1. bare W(110), surface W atom (bonded to 10 W, and to 2 C of the adsorbate; level with the adsorbate-free surface's top heavy atom) beside intact adsorbed hexafluoroacetylacetone (enol), coverage 0.88 per nm²: r2SCAN+rVV10 shortest bond length W-W 2.70 Å, longest bond length W-W 3.32 Å, shortest bond length W-C (to the adsorbate) 2.18 Å, longest bond length W-C (to the adsorbate) 2.42 Å